{"compound": "TiTaSe₄", "space_group": "C2/m, no. 12", "method": "PET-OMAD-S (machine-learned potential)", "volume [Å3/atom]": 24.0}
{"compound": "RbHg2ScTe4", "space_group": "I222", "method": "PBEsol", "volume [Å3/atom]": 37.1}
{"compound": "Be2Zn2TeSe3", "space_group": "Pm", "method": "PBEsol", "volume [Å3/atom]": 20.8}
{"compound": "CaAg₃In", "space_group": "I4mm, no. 107", "method": "PBEsol", "volume [Å3/atom]": 21.9}
{"compound": "CrAl₈", "space_group": "I4/mmm, no. 139", "method": "r2SCAN", "volume [Å3/atom]": 15.6}
{"compound": "Hf₅Fe₄Al", "space_group": "P4/mmm, no. 123", "method": "PBEsol", "volume [Å3/atom]": 15.6}
{"compound": "Mg₃Cd₂HgTe₆", "space_group": "Cm, no. 8", "method": "r2SCAN", "volume [Å3/atom]": 34.6}
{"compound": "Y₃SnGe₃", "space_group": "Cmcm, no. 63", "method": "SG4", "volume [Å3/atom]": 22.4}